| crystal | symmetry | system | functional | remark | result |
|---|---|---|---|---|---|
| cubic zirconium mononitride | - | selenium atom occupying a nitrogen lattice site (Se_{N}), 1 in 27 | r2SCAN+D3(BJ)-ATM | - | substitution energy 4.38 eV |
| ScAl2B3N6 | Cm, No. 8 | germanium atom occupying an aluminum lattice site (Ge_{Al}) (site 2 of 2), 1 in 6 | r2SCAN+rVV10 | - | substitution energy 4.38 eV |
| Cu8Li3Zn3 | C2/m, No. 12 | - | DFT-r2SCAN | - | DOS within ~0.4 eV of EF 0.270 states/eV per atom; enthalpy of mixing ΔH_mix from the Immm end members Cu4Zn3 and Cu4Li3 -44.12 meV atom⁻¹ |
| BaCu3O4 | Cmmm, No. 65 | cesium atom occupying a barium lattice site (Cs_{Ba}), 1 in 4 | DFT-HSE06 | doubtful | calculated largest gap near EF 2.033 eV; calculated energy separation between the highest filled and lowest empty states 0.000 eV; total spin magnetic moment of the cell 3 μB; highest spin moment of any atom 0.625 μB |
| Ir3Zn | P-6m2 | (11-20) surface, 4.1 Å film | DFT (LDA) | - | E_vac − EF 4.73 eV |
| La2Mn2CGe2 | C2/m, No. 12 | (010) surface, 4.1 Å film | HISS | doubtful: it includes the strain energy of another functional's geometry | surface energy 0.36 J m-2 |
| ScGa3Al2N6 | P-4m2, No. 115 | neutral gallium-on-scandium antisite defect (Ga_{Sc}), 48-atom cell | DFT-HSE06 | - | calculated largest gap near EF 3.771 eV; calculated energy separation between the highest filled and lowest empty states 3.771 eV |
| In3GaN2As2 | Cm, No. 8 | (010) surface, 3.8 Å film | DFT-HSE06 | - | calculated electronic band gap 2.46 eV |